| Crystal | Symmetry | Theory | Energy of formation [eV per atom] |
|---|---|---|---|
| Pt2 Ti1 V5 | P-4m2 | DFT-r2SCAN | -0.53 |
| Cs1 F5 Ti1 | Immm | DFT-r2SCAN | -3.55 |
| Ag8 Au4 Bi1 | Pmm2 | DFT-r2SCAN | 0.02 |
| Ge1 La4 Mg3 | P4/mmm | DFT-r2SCAN | -0.31 |
| Fe6 Ga1 V5 | Immm | DFT-r2SCAN | -0.08 |
| Al3 Co2 Mn1 | P4/mmm | DFT-r2SCAN | -0.45 |
| Ag1 Au1 Cu1 | P21/m | DFT-r2SCAN | -0.02 |
| Co3 Fe1 | P63/mmc | DFT-r2SCAN | 0.06 |
| Sc1 Ti2 Zn9 | R-3m | DFT-r2SCAN | -0.27 |
| Ga1 Ir1 Ni1 Ta1 | I-4m2 | DFT-r2SCAN | -0.51 |
| Cl8 Hf1 Pb1 Tl2 | P2/m | r2SCAN+rVV10 | -1.64 |
| Al1 Au1 Mg2 Se4 | I-42m | r2SCAN+rVV10 | -0.99 |
| Co2 Mn1 Ti1 | P4/mmm | DFT-r2SCAN | -0.38 |
| Al2 Cu1 Mg1 Pd2 Y3 | Amm2 | DFT-r2SCAN | -0.69 |
| O6 Rh1 Sr3 | R-3 | DFT-r2SCAN | -2.14 |
| H3 La2 N1 | C2/m | DFT-r2SCAN | -1.00 |